Calculated properties

We ran GGA-PBEsol on tetragonal ordered In0.5Al0.5P0.5As0.5 (P-4m2, No. 115) and found that its K_0 is 70 GPa.

When cubic SrAu4In (F-43m, No. 216) is calculated with r²SCAN, the formation energy is -0.4 eV per atom.